Calculated properties

r2SCAN+rVV10 gives a TiO(20-1)/YP(100) stack a work of separation (WoS) of 1.53 J m⁻², a shortest interfacial contact distance of 2.36 Å and a contact potential difference Φ(film) − Φ(substrate) of -1.23 eV.